Compound, Symmetry, System, Method, Nearest-neighbor distance averaged over all atoms [Å], Average distance from the Ti site to its 8 nearest neighbors [Å]
AlTiW, Cmcm, same cell size and shape as VWAl, r2SCAN, 2.634, 2.674